First-principles data

ωB97M-V//ωB97X-D3(BJ) predicts that gaseous WF2Cl4 (name: tetrachlorodifluorotungsten) (remark: not checked against measurements) has a vertical IE of 11.51 eV and an adiabatic ionization energy (AIE) of 10.43 eV.

PBE0-D3(BJ)//ωB97X-D3(BJ) predicts that gaseous InF2 (name: indium difluoride) (remark: not checked against measurements) has a vertical IE of 10.14 eV, an adiabatic ionization energy (AIE) of 9.04 eV, a vertical first electron affinity of 2.66 eV, an adiabatic electron affinity of 3.06 eV and an anion vertical detachment energy of 3.40 eV.

r²SCAN-D4//ωB97X-D3(BJ) gives gaseous Se(SiMe3)F (name: fluoro(trimethylsilyl)selenium) (remark: not checked against measurements) a vertical IE of 8.59 eV, an adiabatic ionization energy (AIE) of 8.36 eV, a vertical first electron affinity of 0.29 eV, an adiabatic electron affinity (rearranged anion) of 2.09 eV and a VDE of the anion after isomerisation of 3.55 eV.

PBE0-D3(BJ)//ωB97X-D3(BJ) gives gaseous MoF3 (name: molybdenum trifluoride) (remark: not checked against measurements) a vertical IE of 9.96 eV, an adiabatic ionization energy (AIE) of 9.53 eV and a vertical first electron affinity of 0.91 eV.

ωB97M-V//ωB97X-D3(BJ) predicts that gaseous In(SiH3)3 (name: tris(silyl)indium) (remark: not checked against measurements) has a vertical IE of 8.81 eV, an adiabatic ionization energy (AIE) of 7.99 eV, a vertical first electron affinity of 1.13 eV, an adiabatic electron affinity of 1.45 eV and an anion vertical detachment energy of 2.01 eV.

ωB97M-V//ωB97X-D3(BJ) predicts that gaseous NF2Cl (name: chlorodifluoroamine) has a vertical IE of 12.06 eV.

ωB97M-V//ωB97X-D3(BJ) gives gaseous BuPO3H2 (name: butylphosphonic acid) a vertical IE of 10.68 eV.

r²SCAN-D4//ωB97X-D3(BJ) gives gaseous TiCp (name: (cyclopentadienyl)titanium) (remark: not checked against measurements; a ground state's spin is unsure) a vertical IE of 5.60 eV and an adiabatic ionization energy (AIE) of 5.53 eV.

B2GP-PLYP-D3(BJ)//ωB97X-D3(BJ) gives gaseous SH(NMe2) (name: (dimethylamido)hydridosulfur) (remark: not checked against measurements) a vertical IE of 9.10 eV, an adiabatic ionization energy (AIE) of 7.72 eV, an AEA (anion consists of loosely bound fragments) of 0.10 eV and a vertical electron detachment energy of the weakly bound anionic fragment complex of 2.61 eV.

ωB97M-V//ωB97X-D3(BJ) gives gaseous InBr3(py) (name: tribromo(pyridine)indium) (remark: not checked against measurements) a vertical IE of 9.84 eV, an adiabatic ionization energy (AIE) of 9.03 eV, a vertical first electron affinity of 0.79 eV, an adiabatic electron affinity of 1.34 eV and an anion vertical detachment energy of 1.69 eV.

B2GP-PLYP-D3(BJ)//ωB97X-D3(BJ) gives gaseous SiHCl2Br (name: bromodichlorosilane) a vertical IE of 11.21 eV and an adiabatic ionization energy (AIE) of 10.74 eV.

r²SCAN-D4//ωB97X-D3(BJ) predicts that gaseous CrF5 (name: chromium pentafluoride) (remark: not checked against measurements) has a vertical IE of 12.00 eV, a vertical first electron affinity of 4.24 eV, an adiabatic electron affinity of 4.80 eV and an anion vertical detachment energy of 5.09 eV.